First-principles data

[r2SCAN+rVV10] Pb4(CO3)Cl6·H2O [No. 11], neutral chlorine vacancy, site 2e at 0.76 0.25 0.1, Cl-rich: unrelaxed formation energy = 3.73 eV, change of net moment = 1 μB
[r2SCAN meta-GGA] Y2Si3O3N4 [P-421m], neutral Y vacancy, Y-rich: unrelaxed formation energy = 12.60 eV, change of net moment = 3 μB